Calculations on V2Pt3S4Se6 in P3m1 (+0.75% biaxial strain in the (0001) plane) with rev-vdW-DF2 yield a net spin moment of 0.2 Bohr magnetons per atom. With DFT (r2SCAN), we obtain for Ta3MnO8 in Cm (on the lattice of V3MnO8) a net spin moment of 0.3 Bohr magnetons per atom. Calculations on NaTbTe₂ in #166 with PBE0-1/3 yield a net spin moment of 1.5 Bohr magnetons per atom. Calculations on BaYb₂NiO₅ in #71 with PBEsol+SOC (remark: 4f moments left out) yield a net spin moment of 0.2 Bohr magnetons per atom. Calculations on Pd3CoPtNi5 in Pm (+3% biaxial strain in the (001) plane) with DFT (PBEsol) yield a net spin moment of 0.7 Bohr magnetons per atom. Calculations on Li2CrBr4 in C2/m (+0.8% biaxial strain in the (010) plane) with vdW-DF-C09 yield a net spin moment of 0.0 Bohr magnetons per atom. With DFT (r2SCAN), we obtain for CaSb₂VO₆ in #146 a net spin moment of 0.1 Bohr magnetons per atom. With DFT (r2SCAN), we obtain for Ni₅Co₂Sn in #139 (2.5 GPa) a net spin moment of 0.8 Bohr magnetons per atom. With PBEsol+SOC, we obtain for FeCuGa2 in P4/mmm (-2.4% uniaxial strain along [001]) a net spin moment of 0.4 Bohr magnetons per atom. With DFT-LDA, we obtain for WV2O6 in C2 (spins ferromagnetic) a net spin moment of 0.4 Bohr magnetons per atom. Calculations on MgCuZn₂O₄ in #121 (4 GPa) with DFT (PBEsol) yield a net spin moment of 0.1 Bohr magnetons per atom. With PBEsol+SOC, we obtain for Mn₂Ta₂CSi₂ in #139 a net spin moment of 0.2 Bohr magnetons per atom. Calculations on ErZn₅ in #191 with DFT (PBEsol) yield a net spin moment of 0.4 Bohr magnetons per atom. Calculations on Fe₇InN₂ in #225 (under biaxial strain of +1.5% in the (001) plane, other dimensions fixed) with DFT (r2SCAN) (remark: doubtful) yield a net spin moment of 1.7 Bohr magnetons per atom. In the lab, Fe3Al0.5Si0.5 (alloy) shows a saturation moment per atom of 1.38 μB (10 K, spontaneous magnetisation, vibrating sample magnetometer). Calculations on Fe₆AlSi in #123 with WC yield a net spin moment of 1.7 Bohr magnetons per atom. Calculations on Sr₂CuCrO₃S in #59 (ferromagnetic alignment) with WC+U yield a net spin moment of 0.4 Bohr magnetons per atom.